Calculated properties

## ordered Sc0.25Ga0.5Al0.25N (R-3m, #166)
OFR2 results
hole mass (harmonic mean over directions): 0.698 m_e

## ordered Sr0.5Ca0.5Se0.5Te0.5 (R3m, #160)
r²SCAN results
hole mass (harmonic mean over directions): 0.422 m_e

## MgCd3Te2S2 (Fmm2)
HSEsol results
hole mass (harmonic mean over directions): 0.326 m_e
shear modulus (Hill average): 16.30 GPa
Young's modulus (Hill average): 44.21 GPa
highest zone-centre vibration of the computed cell: 322.3 cm⁻¹
energy of mixing from MgCd3Te4 and MgCd3S4 in the I-42m structure: 41.36 meV/atom
Poisson's ratio (Hill average): 0.356

## ZrPt3S8 (P-3m1, #164)
DFT-LDA results
remark: doubtful
hole mass (harmonic mean over directions): 2.247 m_e

## Al2Hf2O7 (C2/m, #12)
r²SCAN results
hole mass (harmonic mean over directions): 1.676 m_e

## LiBrF2 (P6_3/mmc, #194)
rMGGAC results
hole mass (harmonic mean over directions): 1.051 m_e

## ordered In0.25Ga0.75Sb (Pmm2, #25)
mBJ results
hole mass (harmonic mean over directions): 0.095 m_e

## Pb4SnS3Se2 (Imm2, #44)
HSE results
remark: doubtful
hole mass (harmonic mean over directions): 0.121 m_e

## Sr5AsP7 (Cm, #8)
mTASK results
hole mass (harmonic mean over directions): 0.809 m_e

## BaCaIn2Al2Te8 (P422)
r²SCAN results
hole mass (harmonic mean over directions): 0.625 m_e
highest zone-centre vibration of the computed cell: 323.3 cm⁻¹
energy of mixing from BaInAlTe4 and CaInAlTe4 in the P4/nbm structure: 3.152 meV/atom

## ZnSc2GeN4 (Pm, #6)
DFT-LDA results
remark: doubtful
hole mass (harmonic mean over directions): 1.280 m_e

## Hf2SnS2Se4 (P3m1, #156)
rVV10 results
hole mass (harmonic mean over directions): 0.278 m_e
shear modulus (Hill average): 21.38 GPa
Young's modulus (Hill average): 53.59 GPa
elastic constant C11: 114.0 GPa
elastic constant C12: 26.91 GPa

## SrRhO6I (P312)
r²SCAN results
hole mass (harmonic mean over directions): 3.547 m_e

## ordered Cs0.5Na0.5MgSb0.5As0.5 (Imm2, #44)
PBEsol+D3(BJ) results
hole mass (harmonic mean over directions): 0.555 m_e

## Al2BPAs2 (P3m1, #156)
DFT-LDA results
hole mass (harmonic mean over directions): 0.251 m_e

## MgCdZnSe3 (Cm, #8)
mTASK results
hole mass (harmonic mean over directions): 0.499 m_e

## CaZn4S5 (I-4m2, #119)
GGA-PBEsol results
hole mass (harmonic mean over directions): 0.816 m_e

## CsRbK2MgAs2 (R3m, #160)
SCAN+rVV10 results
hole mass (harmonic mean over directions): 1.709 m_e

## NaLiTe (P4/nmm, #129)
PBEsol+D3(BJ) results
hole mass (harmonic mean over directions): 0.442 m_e

## ZnSc4As4S (R3m, #160)
DFT-LDA results
hole mass (harmonic mean over directions): 2.032 m_e

## AgAu2TeSe3Br (Cm, #8)
GGA-PBEsol results
hole mass (harmonic mean over directions): 0.309 m_e
highest zone-centre vibration of the computed cell: 217.3 cm⁻¹
energy of mixing from Ag3TeSe3Br and Au3TeSe3Br in the R3m structure: -6.116 meV/atom

## CsNbCl6 (R-3)
r²SCAN results
remark: doubtful: two programs disagree under PBEsol
hole mass (harmonic mean over directions): 3.220 m_e

## Sn2SiS2Se4 (P3m1, #156)
r²SCAN+D3(BJ) results
hole mass (harmonic mean over directions): 0.565 m_e

## LuScAu2O6 (P2/m)
r²SCAN results
remark: doubtful
hole mass (harmonic mean over directions): 0.934 m_e

## BeMgCd2Te4 (Cm)
AM05 results
hole mass (harmonic mean over directions): 0.264 m_e
energy of mixing from BeCd3Te4 and BeMg3Te4 in the Cm structure: 2.502 meV/atom

## Lu3ScS3O4 (Amm2)
optB86b-vdW results
hole mass (harmonic mean over directions): 0.794 m_e

## AuCuAl2O4 (P-6m2, #187)
GGA-PBEsol results
hole mass (harmonic mean over directions): 0.428 m_e
shear modulus (Hill average): 78.72 GPa
Young's modulus (Hill average): 207.3 GPa
elastic constant C11: 311.2 GPa
elastic constant C12: 90.68 GPa

## ZrOHI (R-3m, #166)
r²SCAN+D3(BJ) results
hole mass (harmonic mean over directions): 0.540 m_e

## KScS2 (P-3m1)
mBJ results
hole mass (harmonic mean over directions): 0.670 m_e

## CaHgBr2 (R-3m)
GGA-PBEsol results
hole mass (harmonic mean over directions): 1.367 m_e
elastic constant C11: 19.92 GPa
elastic constant C12: 4.55 GPa
elastic constant C13: 1.13 GPa
elastic constant C33: 6.71 GPa

## Cs3CuF6 (P-1, #2)
HISS results
remark: doubtful
hole mass (harmonic mean over directions): 1.609 m_e

## In3BP4 (P-4m2, #115)
vdW-DF results
hole mass (harmonic mean over directions): 0.164 m_e